Calculated properties

monoclinic Ag2GaAl3 (P21/m); r²SCAN; width of hyperbolic range 0.00 eV; mean interband ε2 from 800 to 2500 nm 54
LaPdPtAl (R3m); r²SCAN; width of hyperbolic range 0.00 eV; mean interband ε2 from 800 to 2500 nm 35
tetragonal LaAuBi2 (P4/nmm); r²SCAN+rVV10; width of hyperbolic range 0.00 eV; mean interband ε2 from 800 to 2500 nm 28
hexagonal RbAu4In6 (P-6m2); r²SCAN; width of hyperbolic range 0.00 eV; mean interband ε2 from 800 to 2500 nm 70
orthorhombic YScIr2Ga4 (Amm2); r²SCAN; width of hyperbolic range 0.00 eV; mean interband ε2 from 800 to 2500 nm 28
Au3InBi (P21/m); r²SCAN; width of hyperbolic range 0.00 eV; mean interband ε2 from 800 to 2500 nm 59
tetragonal Sc5Mg2Ni2Cu (P4/mbm); r²SCAN; width of hyperbolic range 0.00 eV; mean interband ε2 from 800 to 2500 nm 40
Y2Cu3Ga (Fmmm); r²SCAN; width of hyperbolic range 0.00 eV; mean interband ε2 from 800 to 2500 nm 44